Computed values

Within r²SCAN, chalcopyrite BeSiAs2 (temperature: 300) is found to have a lattice thermal conductivity along c at 300 K by the Boltzmann equation in r2SCAN of 125.09 W/(m K).
TlAl3(BO3)4 (R32, no. 155) (temperature: 300) was studied in r²SCAN, where its lattice thermal conductivity along c at 300 K by the Boltzmann equation in r2SCAN equals 9.85 W/(m K).